Crystal	Symmetry	Theory	Result
Ca4InGa3	Pmm2	r²SCAN	indium 5s occupation number per atom 1.4; occupied In 5s band centre relative to EF -5.48 eV; indium 5p occupation number per atom 2.9; occupied In 5p band centre relative to EF -1.76 eV; gallium 4s occupation number per atom 1.4; occupied Ga 4s band centre relative to EF -5.93 eV
RbB3N2H12	P21/c, #14	r²SCAN	average electron effective mass 2.00 mₑ
CsLaTiS4	P212121, #19	r2SCAN+rVV10	cesium 5p occupation number per atom 6.0; VBM-referenced center of mass of the occupied Cs 5p partial DOS -7.13 eV; lanthanum 5d occupation number per atom 1.7; lanthanum 4f occupation number per atom 0.2; VBM-referenced center of mass of the occupied La 4f partial DOS -1.05 eV; titanium 3d occupation number per atom 2.7
C12H16O4	P-1	r2SCAN+rVV10	effective mass mn* for electrons 12° away from [1−11] 1.4 mₑ; electron effective mass at 5° from the b axis 4.5 mₑ; effective mass mn* for electrons 7° away from [10−1] 8.5 mₑ
Ti3Mn2Pd	P4/mmm	r²SCAN	unscreened plasma energy of the conduction electrons 3.10 eV; unscreened plasma energy (minimum over polarisation directions) 2.59 eV; lowest plasmon energy ħω_pl 10.37 eV; absorptance averaged over the solar spectrum in the opaque limit 41 %; VLT (10 nm film) 13 %; energy width ΔE of the hyperbolic window 0.00 eV
K2Na2HgP2	R-3m, #166	r2SCAN+rVV10	electron density-of-states effective mass 1.6 mₑ; effective density of states in the conduction band at 300 K 4.9e+19 per cm³; gap to the next-higher conduction band 1.40 eV; effective mass (holes) 3.4 mₑ; density-of-states mass md* for holes 6.6 mₑ; effective density of states for holes at T = 300 K 4.2e+20 per cm³
CuAuGa2S4	I-4, #82	r²SCAN	gallium 4p occupation number per atom 1.7; sulfur 3p occupation number per atom 4.7; VBM-referenced center of mass of the occupied S 3p partial DOS -4.18 eV
CaLaRu2Ge2	P4mm, #99	r²SCAN	ε″ (interband, 3 eV) 9.8; ε″ (interband, 5 eV) 8.5
Nd2BiN	P4/nmm, #129	r2SCAN+rVV10	reflectance (λ = 450 nm) 39 %; reflectance (λ = 550 nm) 39 %; reflectance (λ = 633 nm) 37 %; reflectance (λ = 650 nm) 36 %
CaVO3	P-1	r2SCAN+U	compression modulus 136 GPa
Na2RuBr6	P21/c	r2SCAN+rVV10 shifted to the HSE06 gap	computed onset–gap separation (E_onset − E_gap) 0.02 eV; threshold energy for direct absorption of 10 per micrometer 1.76 eV; direct optical absorption coefficient α at λ = 589 nm 0.48 per μm; ideal solar conversion efficiency of a 0.5 micron thick PV cell without phonon-assisted absorption 27.1 %
MgSnF4	Cmc21	r²SCAN	formation energy relative to the convex hull 34 meV/atom; E_coh 4.50 eV per atom; mass density 4.35 g/cm^3; heat of formation with spin-orbit effects included -3.081 eV per atom